Simulation summary

Calculations on Bi substituting for S in rock-salt CdS (Fm-3m) (1 in 16) with PET-OMat-S (machine-learned potential) yield a substitutional energy of 2.65 eV. With DFT (LDA), we obtain for Si3Ge (#44) (remark: doubtful: it includes the strain energy of another functional's geometry) a heat of formation of 0.03 eV atom⁻¹. With PET-OMat-S (machine-learned potential), we obtain for a sheet of Bi5SbTe2Se7 an alloy formation energy referenced to the corresponding Bi5SbTe9 and Bi5SbSe9 sheets of 20.55 meV/atom. Calculations on Hf4CN3 (Pm-3m) with DFT-PBE yield a near-Fermi-level density of states (DOS, window half-width ≈ 0.4 eV) of 0.260 states/eV per atom. Calculations on a neutral Se monovacancy (site 4 of 6) in a sheet of BiSb3Se6 (20-atom cell) with DFT-PBEsol yield a thickness d from the bottommost to the topmost atom of 6.859 angstrom, a mean radial displacement of the defect's first coordination shell (positive outward) of -0.131 angstrom and a maximum change in position of a host atom of 0.259 angstrom. Calculations on HfSiC2 (#8) with DFT-PBEsol (remark: doubtful: it includes the strain energy of another functional's geometry) yield a heat of formation of -0.02 eV atom⁻¹. With SevenNet-l3i5 (machine-learned potential), we obtain for the (10-10) surface of WTiN2 (P-3m1) (7.4 Å film) an E_surf of 1.68 J/m². Calculations on a (10-10)-oriented surface of MnBi (#194) (3.7 Å film) with DFT-PBE yield an E_surf of 0.59 J/m². Calculations on a (0001)-oriented surface of C40 NbSi2 (#180) (10.9 Å film) with DFT-PBE (remark: doubtful: it includes the strain energy of another functional's geometry) yield an E_surf of 2.25 J/m². With TPSS, we obtain for a sheet of Si3H a CBM depth below vacuum of 3.74 eV. With RPBE, we obtain for a (100)-oriented surface of Pb6S5Se (#12) (12.8 Å film) (remark: doubtful: it includes the strain energy of another functional's geometry) an E_surf of 0.14 J/m². With DFT-PBE, we obtain for a Sb-on-S substitution (site 1 of 2) in a sheet of Ge2SSe (25% Sb) a thickness d from the bottommost to the topmost atom of 3.194 angstrom, an average of the 3 shortest interatomic distances from the doping site of 2.830 angstrom and a ΔA_atom/A_atom of -1.698 %. Calculations on IrPt3Ag4 (#187) with DFT-PBE yield a computed band gap E_g of 0.00 eV. Calculations on a (100)-oriented surface of In4GaPAs4 (#119) (8.4 Å film) with AM05 yield an E_vac − E_VBM of 4.80 eV. Calculations on a (10-10)-oriented surface of HfZr2N3 (#164) (5.6 Å film) with MACE-MPA-0 (machine-learned potential) yield an E_surf of 2.32 J/m². Calculations on a neutral Lu monovacancy in AlB2-type LuSi2 (36-atom cell) with DFT-PBE yield a mean radial displacement of the defect's first coordination shell (positive outward) of -0.075 angstrom and a maximum change in position of a host atom of 0.106 angstrom.